Calculations on MgZn7S2O6 [P3m1] with DD-RSH-CAM yield a calculated band gap E_g of 3.96 eV.

Calculations on AgAl3 intermetallic [Cmcm, #63] with BEEF-vdW yield a calculated band gap E_g of 0.00 eV.

Calculations on NaAlGeO4 [I-4, #82] (on the lattice of NaGaGeO4) with evGW0@PBEsol yield a calculated band gap E_g of 7.34 eV.

Calculations on La6InSn3 [Pmm2] with hybrid DFT (HSE06) (remark: doubtful: it relaxed to a cell whose proportions differ from the given one's by over 8%) yield a calculated band gap E_g of 0.00 eV.

Calculations on Al5P2As2Sb [R3m] (at 6 GPa) with DFT (LDA) yield a calculated band gap E_g of 0.00 eV.

When unstrained GaS (P63/mmc) is measured, the band gap is 2.5 eV. Calculations on β-gallium(II) sulfide (+1.2% shear strain between [1-100] and [0001]) with evGW0@r2SCAN yield a calculated band gap E_g of 2.91 eV.

Calculations on In2Ga2PAs3 [P3m1] (at 2 GPa) with WC yield a calculated band gap E_g of 0.00 eV.

With hybrid DFT (HSE06), we obtain for BaZnGa2Ge (barium zinc gallium germanide) [I-4m2, #119] a calculated band gap E_g of 0.00 eV.